Simulation summary

compound & symmetry & functional & result \\
\hline
CsPtSn$_2$ & Cmcm, orthorhombic & r²SCAN & average partial charge on cesium by Bader partitioning 0.70 e; average partial charge on platinum by Bader partitioning -1.21 e; average partial charge on tin by Bader partitioning 0.26 e \\
Ag$_2$ZnInS$_4$ & I$\bar{4}$, tetragonal & r²SCAN & average partial charge on silver by Bader partitioning 0.48 e; average partial charge on zinc by Bader partitioning 0.96 e; average partial charge on indium by Bader partitioning 1.34 e; average partial charge on sulfur by Bader partitioning -0.81 e \\